Simulation summary

crystal  space group  system  theory  remark  result
vacancy-compensated Y-doped Pca2₁ Hf0.75Zr0.25O2, Y on 12.5% of cation sites and vacancies on 3.12% of O sites  -  stress-free, one quasi-random Hf21Zr7Y4O62 cell  DFT (r2SCAN)  not checked against measurements  mean optical permittivity 4.63
hydroxylated m-HfO2(-111) with 2.3 terminal and 2.3 bridging OH groups per nm²  -  band of the Hf-O stretch of OH bonded to Hf and Ru (one mode per cell) at the reacting site after the step O-H* + Ru(EtCp)(dmpd) → O-Ru(EtCp)* + Hdmpd (dmpd = 2,4-dimethylpentadienyl), 1.3 nm² cell  DFT-PBEsol  not checked against measurements; the product may have lower forms  infrared intensity (per cell, field normal to the surface) 0.4 km/mol
hydroxylated α-cristobalite SiO2(101) (4.9 OH/nm², single silanols)  -  etch step (*O)SiF3 + HCl(g) + H2O(g) → *OH + H2O(g) + SiClF3(g) (HCl breaking the last Si-O back bond, with H2O as the proton's relay; once the site has reacted with 2 HF), 1.63 nm² cell  HSE06-D3(BJ)//r2SCAN+rVV10 with a CCSD(T) cluster correction  not checked against measurements  reaction energy (from the separated reactants to the separated products) 0.65 eV; reaction energy (from the separated reactants to the adsorbed products, before desorption) -0.20 eV; desorption energy of both gaseous products 0.84 eV
rutile GeO2  P4_2/mnm, No. 136  potassium atom occupying a germanium lattice site  DD-RSH-CAM  -  distance from the K atom to its nearest neighbour, O (charge +3) 2.25 Å; displacement of the K atom from the lattice site (charge +3) 0.94 Å; distance from the K atom to its nearest neighbour, O (charge +2) 2.25 Å; displacement of the K atom from the lattice site (charge +2) 0.88 Å; distance from the K atom to its nearest neighbour, O (charge -1) 2.15 Å; displacement of the K atom from the lattice site (charge -1) 0.42 Å
2H-phase WS2 (P63/mmc) with 2.08% Ge-for-S substitution (dopant concentration 7.7×10²⁰ cm⁻³)  -  bulk layered crystal, periodic array of neutral dopants, at the undoped r2SCAN+rVV10 lattice, site symmetry 3m, no spin-orbit coupling  TASK on r2SCAN+rVV10 geometries  not checked against measurements; another form is close in energy, and other methods may prefer it  band velocity relative to the undoped band's (corrected for the array's band folding, valence band, at the level that one hole per dopant would reach) 0.87; spectral weight kept by the unfolded band (valence band, at the level that one hole per dopant would reach) 75 %; share of the band on Ge (valence band, at the level that one hole per dopant would reach) 7.7 %; share of the band on the replaced atom before doping (valence band, at the level that one hole per dopant would reach) 0.7 %
gaseous GaEt2  -  name: diethylgallium  binary-encounter-Bethe (BEB) theory on G0W0 levels//ωB97X-D3(BJ)  not checked against measurements  electron energy at the peak of the ionization cross section 70 eV
HfO2/SiO2 (IL)/Si(110)  -  O atom (bonded to 3 Hf at 2.04 to 2.24 Å; 2.5 Å from the defect's centre; 4.7 Å into the amorphous HfO2 from the SiO2/HfO2 interface nearest the channel's lower face) at an O vacancy (charge +2; 4.8 Å into the amorphous HfO2 from the SiO2/HfO2 interface nearest the channel's upper face) in a stack  hybrid DFT (HSE06)  one small model of the interface; includes a wider rearrangement of the stack  intrinsic-atomic-orbital (IAO) charge of O (ground state) -0.81 e
C on O's site with added H near the interface of amorphous HfO2 on amorphous In3GaZn2O8  -  2.5 Å into the amorphous In3GaZn2O8 from interface 1  hybrid DFT (HSE06)  one site in one model; one charge is only metastable; the passivant doesn't stay bonded at the defect; includes a wider rearrangement of the stack; its depth differs with its charge; this method missed its lab check  transition level above valence band of amorphous In3GaZn2O8 (+3/+2) 3.55 eV
a regular Si-O bond near the interface of amorphous SiO2 on β-Ga2O3(-201)  -  1.7 Å into the amorphous SiO2 from interface 1, total charge 0, reaction: Si-O + a free H atom → Si• + H-O  DFT (r2SCAN)  one path at one site in one model; the bonds that change differ from those named; an end point may not be fully relaxed; the path dips below its start; the reactants have a lower arrangement; not checked against measurements  energy of the initial state relative to the neutral site alone and a free H atom 0.21 eV
hydroxylated hexagonal La2O3(0001) (10.0 OH/nm²)  -  O atom (bonded to H and C; donating an H bond to O) of intact adsorbed acetic acid, coverage 0.83 per nm²  HSE06 ΔSCF on r2SCAN+rVV10 geometries  not checked against measurements; one of several forms of this termination; the surface is metastable, as it has a lower form; at best metastable, as a reacted form is lower; a bond of the surface opens; a little less sure, as it converged slowly  core-level O 1s binding-energy shift (relative to O bonded to H and C in gaseous AcOH) -4.51 eV
HfO2 (orthorhombic, Pca21, polar) with 3.12% of the anions replaced by S  -  stress-free, Hf32O62S2 cell  r2SCAN+rVV10  not checked against measurements  lattice constant a 5.262 Å; lattice constant b 5.054 Å; lattice constant c 5.057 Å
amorphous In-Ga oxide (In:Ga = 1:2)  -  In atom (bonded to 7 O; 3.02 Å from the defect) at interstitial H (charge -1; as a hydroxyl; nearest metals Ga at 2.3 Å, Ga at 2.5 Å, In at 2.5 Å, Ga at 2.9 Å and In at 3.0 Å)  LAK on r2SCAN geometries  such values missed their lab check, which had only other elements; a learned potential made the glass; metals trap two of the electrons, and in HSE06 such forms are almost never as stable as charge +1; includes a lasting rearrangement of the glass  quadrupole coupling C_Q of ¹¹⁵In 243 MHz
the reaction CH3CHCH2NCH3* → CH3CHCHNCH3* + H* on Al/Cu-terminated θ-CuAl2(101)  -  -  RPBE//rev-vdW-DF2  not checked against measurements; the surface itself rearranges  reaction energy (each species adsorbed separately) 0.03 eV
cubic Dy2O3  -  potassium atom occupying a dysprosium lattice site, on the 8a site with 6 O neighbours at a mean 2.28 Å  r2SCAN with HSE06 band edges + a polaron self-interaction correction  -  zero phonon line (electron capture at charge -1) 3.99 eV; relaxation energy (electron capture at charge -1) 1.04 eV; mean phonon energy (electron capture at charge -1) 45 meV; lower bound on the Huang Rhys factor (electron capture at charge -1) 22.9; classical barrier to nonradiative capture (electron capture at charge -1) 2.10 eV; emission width at 300 K (electron capture at charge -1) 0.61 eV
fluorine-terminated bixbyite-type In2O3(111) with a F surface density of 3.4 nm⁻²  -  ligand transfer F* + GaCl3 → Cl* + GaFCl2, which hands Cl to a top In atom (originally bonded to 3 O and 3 F), 1.78 nm² cell  r2SCAN+rVV10  not checked against measurements  energy of the most strongly bound state found (relative to the separated reactants) -2.55 eV; reaction energy (from the most strongly bound state found to the separated products) 2.51 eV
gas-phase dissociation Cu(acac)(PMe3) → Cu(PMe3) + acac  -  acac: acetylacetonato  r2SCAN-D4//ωB97X-D3(BJ)  not checked against measurements  bond dissociation energy at 0 K 4.41 eV